Task: estimate the r²SCAN+rVV10 result for the band of the symmetric stretch of H bonded to B and Ge (mixed with the antisymmetric stretch of H bonded to B and Ge; one mode per cell) at the reacting site after the step B2H6(g) → BH3* + BH3(g) (at the two atoms of one dimer (bare Ge and bare Ge)) on otherwise H-covered Si(001)-2×1, with its top layer of Ge (2.4 nm² cell) (remark: not checked against measurements; this method's intensities are noisy on Si and Ge, and weak ones by twofold or more; the product may have lower forms).
Answer: infrared intensity (per cell, field normal to the surface) 8.3 km/mol